First-principles data

Formula	Symmetry	Method	Result
Ti3MoSn2	Cmmm	r²SCAN	mean Ti Bader volume 11.9 Å3; mean Mo Bader volume 21.9 Å3; mean Sn Bader volume 24.5 Å3
Eu2SI2	R-3m	r²SCAN+rVV10	mean Eu Bader volume 20.9 Å3; mean S Bader volume 32.7 Å3; mean I Bader volume 49.0 Å3
Pa3Hg	P4/mmm	r²SCAN	mean Pa Bader volume 24.2 Å3; mean Hg Bader volume 24.3 Å3
Ti5PtSb2	I4/mcm	r²SCAN	mean Ti Bader volume 12.3 Å3; mean Pt Bader volume 24.0 Å3; mean Sb Bader volume 29.0 Å3
Cu6InGe	Pmm2	r²SCAN	mean Cu Bader volume 12.2 Å3; mean In Bader volume 16.1 Å3; mean Ge Bader volume 15.3 Å3
BaSr2Ga2Sn2	Immm	r²SCAN	mean Ba Bader volume 29.5 Å3; mean Sr Bader volume 23.0 Å3; mean Ga Bader volume 27.8 Å3; mean Sn Bader volume 47.4 Å3
PdAs2	Pnnm	r²SCAN	mean Pd Bader volume 17.2 Å3; mean As Bader volume 19.6 Å3
MgTiNi2Bi2	I-42d	r²SCAN	mean Mg Bader volume 6.2 Å3; mean Ti Bader volume 11.9 Å3; mean Ni Bader volume 17.8 Å3; mean Bi Bader volume 30.1 Å3
SrCaYBiO6	P-1	r²SCAN	mean Sr Bader volume 16.3 Å3; mean Ca Bader volume 12.6 Å3; mean Y Bader volume 12.2 Å3; mean Bi Bader volume 12.3 Å3; mean O Bader volume 15.0 Å3
Y6CAs2	P2_1/c	r²SCAN	mean Y Bader volume 22.4 Å3; mean C Bader volume 20.4 Å3; mean As Bader volume 34.5 Å3
C8H5BrN4	P2_1/c	r²SCAN+rVV10	mean C Bader volume 8.5 Å3; mean H Bader volume 5.9 Å3; mean N Bader volume 15.2 Å3; mean Br Bader volume 36.4 Å3
Ti3Cr3Si5	C2/m	r²SCAN	mean Ti Bader volume 10.0 Å3; mean Cr Bader volume 11.0 Å3; mean Si Bader volume 16.5 Å3